First-principles data

compound & system & method & remark & binding energy (positive if bound) relative to 2 separate atoms of interstitial H 7.6 Å into the amorphous HfSiO4 (Fermi level at mid-gap of Si) [eV] & binding energy (positive if bound) relative to 2 separate atoms of interstitial H 7.6 Å into the amorphous HfSiO4 (Fermi level at the CBM of Si) [eV] \\
\hline
an O vacancy with added 2 H near the interface of HfSiO4 on Si(001) & 0.4 Å into the amorphous HfSiO4 from interface 1, the upper (001) face of Si against HfSiO4 & DFT-r2SCAN & one site in one model; the passivant doesn't stay bonded at the defect; not checked against measurements & 1.25 & 0.49 \\